First-principles data

| Crystal | Case | Theory | Remark | d_C-H [Å] | Δz above the uppermost heavy atom of the adsorbate-free surface [Å] |
|---|---|---|---|---|---|
| amorphous SiO2 with 4.1 OH per nm² | C atom (bonded to 3 H and Al; C-Al 2.01 Å) of intact adsorbed AlMe3, coverage 0.69 per nm² | r²SCAN+rVV10 | one small patch, and a learned potential made the glass; the surface is metastable, as it has a lower form; at best metastable, as a reacted form is lower | 1.10 | 1.6 |